Computed values

transition-state theory on r2SCAN+rVV10 gives MoCl5 adsorbed on a full inhibitor layer of CF3COOH (bound by CF3COOH + OH* → C2O2F3* + H2O; 3.4 per nm²) on amorphous SiO2 with 4.1×10¹⁴ OH/cm² (1.45 nm² surface unit cell) (remark: not checked against measurements; one patch of a glass that a learned potential made; the slab has a lower form; with estimated vibrations) an Arrhenius activation energy Ea,des for desorption of the intact molecule, T = 400 °C of 0.62 eV, a log10 of the prefactor of molecular desorption in s⁻¹ at 400 °C of 17.6, a log10 of the first-order rate constant for molecular desorption in s⁻¹ at 250 °C of 11.5 and a log10 of the first-order rate constant for molecular desorption in s⁻¹ at 400 °C of 12.9.